According to LAK on r2SCAN geometries, an In atom (bonded to 7 O; to 6 O without the defect; 3.43 Å from the defect) at interstitial H (charge -1; as a hydroxyl; nearest metals Ga at 2.3 Å, In at 2.6 Å, In at 2.8 Å, Ga at 3.0 Å and In at 3.3 Å) in a-InGaO (In:Ga = 3:1) (remark: such values missed their lab check, which had only other elements; a learned potential made the glass; the structure isn't a minimum in HSE06; it may ionize in a larger cell; metals trap two of the electrons, and in HSE06 such forms are almost never as stable as charge +1; includes a lasting rearrangement of the glass) has a ¹¹⁵In NQCC (C_Q) of -292 MHz.